Simulation summary

MgGaNO (space group Pca2_1), (100) slab, 8.4 Å film / SOGGA / CBM depth below vacuum 3.34 eV
Hf6AlAs2 (space group P-62m), (10-10) surface, 18.8 Å film / r²SCAN / DOS near E_F (about ±0.2 eV) 0.615 states/eV per atom